DFT results

Task: estimate the r2SCAN result for PbSn4O9 (#5).
Answer: reciprocal of the direction-averaged inverse hole effective mass 2.059 m0

Q: What does TASK give for NaBeP (P-6m2)?
A: The reciprocal of the direction-averaged inverse hole effective mass is 0.425 m0.

Q: What does LDA give for In4Al3P6As (#8)?
A: The reciprocal of the direction-averaged inverse hole effective mass is 0.212 m0.

Q: What does r2SCAN give for Ga5In3N8 (#156)?
A: The reciprocal of the direction-averaged inverse hole effective mass is 0.442 m0.

Task: estimate the PBEsol result for CsRbSe2 (#26).
Answer: reciprocal of the direction-averaged inverse hole effective mass 0.763 m0, polycrystalline shear modulus in the Voigt-Reuss-Hill approximation 8.19 GPa, E_VRH 20.69 GPa, Poisson's ratio from the Hill-averaged bulk and shear moduli 0.262 and longitudinal sound velocity vl (polycrystalline) 2.370 km s⁻¹

Q: What does vdW-DF-C09 give for SrMg2H6 (#162) (remark: doubtful)?
A: The reciprocal of the direction-averaged inverse hole effective mass is 0.860 m0.

Task: estimate the PBEsol result for NaLa2CsTe4 (#10).
Answer: reciprocal of the direction-averaged inverse hole effective mass 0.457 m0, polycrystalline shear modulus in the Voigt-Reuss-Hill approximation 13.37 GPa, E_VRH 34.40 GPa, Poisson's ratio from the Hill-averaged bulk and shear moduli 0.287 and longitudinal sound velocity vl (polycrystalline) 2.973 km s⁻¹

Q: What does PBEsol give for Mg2Ga3AlO8 (#160)?
A: The reciprocal of the direction-averaged inverse hole effective mass is 1.461 m0, the polycrystalline shear modulus in the Voigt-Reuss-Hill approximation is 84.77 GPa, the E_VRH is 219.8 GPa, the elastic constant C11 is 319.9 GPa and the elastic constant C12 is 127.0 GPa.

Q: What does PBEsol give for Cd2Zn2SSe3 (P3m1)?
A: The reciprocal of the direction-averaged inverse hole effective mass is 0.266 m0, the polycrystalline shear modulus in the Voigt-Reuss-Hill approximation is 20.13 GPa, the E_VRH is 54.29 GPa, the elastic constant C11 is 85.98 GPa and the elastic constant C12 is 46.56 GPa.

Task: estimate the HSE06 result for Ba2AlBiO6 (#225) (remark: doubtful).
Answer: reciprocal of the direction-averaged inverse hole effective mass 0.973 m0

Q: What does r2SCAN give for Mg2HgZnTeSe3 (Pmm2) (remark: doubtful)?
A: The reciprocal of the direction-averaged inverse hole effective mass is 0.327 m0.

Q: What does PBEsol give for Cs4SSe (#166)?
A: The reciprocal of the direction-averaged inverse hole effective mass is 1.926 m0, the polycrystalline shear modulus in the Voigt-Reuss-Hill approximation is 5.75 GPa, the E_VRH is 15.26 GPa, the elastic constant C11 is 21.75 GPa and the elastic constant C12 is 10.64 GPa.

Q: What does r2SCAN give for Sn2HfGeP4 (#8) (remark: doubtful)?
A: The reciprocal of the direction-averaged inverse hole effective mass is 0.873 m0.

Q: What does LDA give for MgInBr2Cl (#123)?
A: The reciprocal of the direction-averaged inverse hole effective mass is 0.463 m0, the polycrystalline shear modulus in the Voigt-Reuss-Hill approximation is 19.74 GPa, the E_VRH is 50.47 GPa, the elastic constant C11 is 68.22 GPa and the elastic constant C12 is 19.17 GPa.

Q: What does M06-SX give for ScInN2 (#129) (remark: doubtful)?
A: The reciprocal of the direction-averaged inverse hole effective mass is 0.471 m0.

Task: estimate the r2SCAN result for Zn2Cd2Se2TeS (#1).
Answer: reciprocal of the direction-averaged inverse hole effective mass 0.278 m0